DFT results

oxygen on Nb(110), after 3 L of O2 at 350 K | kinetic Monte Carlo on r²SCAN (our DFT code) | oxygen coverage θO 0.091 ML
gallium impurity occupying silicon site 1 in plane 3, surrounded by 4 Si, at an amorphous Ti0.50Si0.50 contact on silicon (sample 11) | a tunnelling model on r²SCAN (VASP, relaxed, k points: 4) | log10(ρc [Ω·cm²]) -9.09
sample 1 of germanium contacted by amorphous Ti0.50Ge0.50 with the Ge atom at site 1 of plane 1 (adjacent to 1 Ti and 4 Ge) replaced by Ga | HSE06 + SOC | segregation energy relative to the bulk -0.328 eV | electron injection barrier shift 0.0868 eV
Mo Σ3(110) twist GB with S_i (site 1) + C_i (site 2) | PET-MAD (a learned potential) | GB segregation energy E_seg per defect -0.901 eV | grain boundary excess volume 0.710 angstrom
B-doped a-Ti0.33(Si,Ge)0.67/Si0.5Ge0.5 interface (sample 4, dopant on Si site 7 of the film, next to 4 Ti, 2 Ge and 2 Si) | HSE06 + SOC | segregation energy relative to the bulk -0.679 eV | electron injection barrier shift 0.00142 eV
N hopping along Si⁰-Si³⁺-O at a rough Si(001)/SiO2 interface (entry 19: Si-Si 2.35 Å, Si-O-Si 140°) | PET-MAD (a learned potential) | formation energy (reference: atom in c-Si) -1.69 eV | activation barrier Ea for the diffusion jump 4.31 eV
indium impurity occupying germanium site 1 in plane 2, surrounded by 4 Ge, at an amorphous Ni0.50Ge0.50 contact on germanium (sample 1) | r²SCAN (VASP, relaxed, spin orbit: False) | segregation energy relative to the bulk 0.194 eV | electron injection barrier shift 0.0972 eV | excess volume introduced by the dopant -0.851 Å3
Sb for Si in plane 5 (site 1, with 2 Ge and 2 Si as neighbours) at a contact of amorphous Ti0.50(Si,Ge)0.50 on Si0.5Ge0.5, sample 2 | r²SCAN (VASP, relaxed, spin orbit: False) | segregation energy relative to the bulk -0.288 eV | electron injection barrier shift -0.665 eV | excess volume introduced by the dopant 11.1 Å3